DFT results

LAK ΔSCF on r²SCAN geometries gives an O atom (of a hydroxyl; neighbours Zn at 2.03 Å (which has 4 O), Zn at 2.05 Å (4 O), In at 2.15 Å (5 O); H at 0.969 Å; 0.97 Å from the defect) at an O vacancy holding two H (charge +2; as one H on metal and a hydroxyl; the missing O was bonded to 2 Ga and 1 Zn; nearest metals Ga at 1.8 Å, Zn at 2.0 Å, Ga at 2.7 Å, Zn at 3.1 Å and Zn at 3.6 Å) in amorphous InGaZnO4 of low density (5.24 g/cm³) (remark: a learned potential made the glass; without the cell's charged background, about 0.2 eV higher per unit of positive charge) a core-level O 1s binding-energy shift (relative to its element's mean in the defect-free film) of 2.08 eV.